compound & symmetry & theory & result \\
\hline
Ti$_{6}$GeC$_{4}$As & P-6m2 & r²SCAN & electron–phonon coupling constant times mean square phonon energy (r2SCAN, including any spin–orbit correction) 480 meV²; ω$_{log}$ 28.9 meV \\
Ti$_{2}$Nb$_{2}$C$_{3}$ & C2/m & r²SCAN & electron–phonon coupling constant times mean square phonon energy (r2SCAN, including any spin–orbit correction) 671 meV²; r2SCAN logarithmically averaged phonon energy ħω_log, with the spin-orbit coupling correction if any 32.9 meV; superconducting thermodynamic critical field B$_{c}$ at T = 0 K 0 mT \\
ZrBi & Cmcm & Eliashberg theory (on r2SCAN's linear response, with PBEsol's spin-orbit correction) & electron–phonon coupling constant times mean square phonon energy (r2SCAN, including any spin–orbit correction) 96 meV²; r2SCAN logarithmically averaged phonon energy ħω_log, with the spin-orbit coupling correction if any 11.9 meV \\
SrCu$_{5}$P$_{2}$ & Immm & r²SCAN & electron–phonon coupling constant times mean square phonon energy (r2SCAN, including any spin–orbit correction) 154 meV²; ω$_{log}$ 15.3 meV \\
Cu3SeBr2 & Imm2 & r²SCAN & electron–phonon coupling constant times mean square phonon energy (r2SCAN, including any spin–orbit correction) 38 meV²; ω$_{log}$ 8.1 meV \\
SmAgIn$_{2}$ & I4/mmm & r²SCAN & electron–phonon coupling constant times mean square phonon energy (r2SCAN, including any spin–orbit correction) 40 meV²; ω$_{log}$ 8.8 meV \\
Sc$_{2}$Ni$_{2}$Cd$_{3}$ & Cmmm & r²SCAN & electron–phonon coupling constant times mean square phonon energy (r2SCAN, including any spin–orbit correction) 107 meV²; r2SCAN logarithmically averaged phonon energy ħω_log, with the spin-orbit coupling correction if any 12.1 meV; superconducting thermodynamic critical field B$_{c}$ at T = 0 K 0 mT \\
ScMgMo & P4/nmm & r²SCAN & electron–phonon coupling constant times mean square phonon energy (r2SCAN, including any spin–orbit correction) 176 meV²; r2SCAN logarithmically averaged phonon energy ħω_log, with the spin-orbit coupling correction if any 20.3 meV \\
Sc$_{5}$N$_{4}$ & R-3m & r²SCAN & electron–phonon coupling constant times mean square phonon energy (r2SCAN, including any spin–orbit correction) 436 meV²; r2SCAN logarithmically averaged phonon energy ħω_log, with the spin-orbit coupling correction if any 38.3 meV \\
LaMg$_{4}$Cu & P-62m & r²SCAN & electron–phonon coupling constant times mean square phonon energy (r2SCAN, including any spin–orbit correction) 104 meV²; ω$_{log}$ 12.8 meV \\
V$_{5}$Ga$_{2}$C$_{3}$ & R-3m & r²SCAN & electron–phonon coupling constant times mean square phonon energy (r2SCAN, including any spin–orbit correction) 669 meV²; ω$_{log}$ 37.2 meV \\
ScMgIn & P6$_{3}$/mmc & r²SCAN & electron–phonon coupling constant times mean square phonon energy (r2SCAN, including any spin–orbit correction) 42 meV²; r2SCAN logarithmically averaged phonon energy ħω_log, with the spin-orbit coupling correction if any 18.2 meV \\
Ti8C4N & R-3m & r²SCAN & electron–phonon coupling constant times mean square phonon energy (r2SCAN, including any spin–orbit correction) 622 meV²; r2SCAN logarithmically averaged phonon energy ħω_log, with the spin-orbit coupling correction if any 39.7 meV; superconducting thermodynamic critical field B$_{c}$ at T = 0 K 0 mT \\
SrRuB & P4/nmm & r²SCAN & electron–phonon coupling constant times mean square phonon energy (r2SCAN, including any spin–orbit correction) 295 meV²; r2SCAN logarithmically averaged phonon energy ħω_log, with the spin-orbit coupling correction if any 17.8 meV \\
Ta$_{2}$V$_{2}$C$_{3}$ & C2/m & Eliashberg theory (on r2SCAN's linear response, with PBEsol's spin-orbit correction) & electron–phonon coupling constant times mean square phonon energy (r2SCAN, including any spin–orbit correction) 888 meV²; r2SCAN logarithmically averaged phonon energy ħω_log, with the spin-orbit coupling correction if any 29.1 meV \\
YMg$_{2}$In$_{3}$ & Cmmm & r²SCAN & electron–phonon coupling constant times mean square phonon energy (r2SCAN, including any spin–orbit correction) 74 meV²; r2SCAN logarithmically averaged phonon energy ħω_log, with the spin-orbit coupling correction if any 11.8 meV \\
Th$_{2}$PbC & R-3m & Eliashberg theory (on r2SCAN's linear response, with PBEsol's spin-orbit correction) & electron–phonon coupling constant times mean square phonon energy (r2SCAN, including any spin–orbit correction) 243 meV²; ω$_{log}$ 8.0 meV \\
Zr$_{2}$SnN & P6$_{3}$/mmc & Eliashberg theory (on r2SCAN's linear response, with PBEsol's spin-orbit correction) & electron–phonon coupling constant times mean square phonon energy (r2SCAN, including any spin–orbit correction) 508 meV²; r2SCAN logarithmically averaged phonon energy ħω_log, with the spin-orbit coupling correction if any 22.6 meV \\
NiIr2 & Immm & Eliashberg theory (on r2SCAN's linear response, with PBEsol's spin-orbit correction) & electron–phonon coupling constant times mean square phonon energy (r2SCAN, including any spin–orbit correction) 146 meV²; ω$_{log}$ 18.3 meV \\
alpha2-Ti$_{3}$Al & - & r²SCAN & electron–phonon coupling constant times mean square phonon energy (r2SCAN, including any spin–orbit correction) 144 meV²; r2SCAN logarithmically averaged phonon energy ħω_log, with the spin-orbit coupling correction if any 22.8 meV; clean-limit depairing current density 0.00 MA/cm² \\
PtTe$_{2}$ & P-3m1 & Eliashberg theory (on r2SCAN's linear response, with PBEsol's spin-orbit correction) & electron–phonon coupling constant times mean square phonon energy (r2SCAN, including any spin–orbit correction) 67 meV²; r2SCAN logarithmically averaged phonon energy ħω_log, with the spin-orbit coupling correction if any 11.1 meV \\
Sc$_{2}$AlSi & Amm2 & r²SCAN & electron–phonon coupling constant times mean square phonon energy (r2SCAN, including any spin–orbit correction) 193 meV²; r2SCAN logarithmically averaged phonon energy ħω_log, with the spin-orbit coupling correction if any 24.0 meV; clean-limit depairing current density 0.00 MA/cm² \\
In$_{2}$Te & P-3m1 & Eliashberg theory (on r2SCAN's linear response, with PBEsol's spin-orbit correction) & electron–phonon coupling constant times mean square phonon energy (r2SCAN, including any spin–orbit correction) 41 meV²; r2SCAN logarithmically averaged phonon energy ħω_log, with the spin-orbit coupling correction if any 7.1 meV \\
Cu$_{2}$HfGa & P6$_{3}$/mmc & Eliashberg theory (on r2SCAN's linear response, with PBEsol's spin-orbit correction) & electron–phonon coupling constant times mean square phonon energy (r2SCAN, including any spin–orbit correction) 87 meV²; r2SCAN logarithmically averaged phonon energy ħω_log, with the spin-orbit coupling correction if any 12.4 meV \\